Calculated properties

According to PET-OMAD-S (machine-learned potential), Ti4Ta3VC8 (C2/m) (+1.2% uniaxial strain along [001]) has a volume per atom of 10.2 Å^3/atom.
According to PBE, TiTa2C3 (#71) (-1.5% (010) biaxial strain) has a lattice constant a of 3.089 Å, a lattice parameter b of 4.459 Å, a c lattice constant of 9.265 Å, a crystallographic density Dx of 11.60 g/cm³, an avg. NN distance rNN of 2.170 Å and a shortest center-to-vertex distance in the Ti coordination polyhedron of 2.163 Å.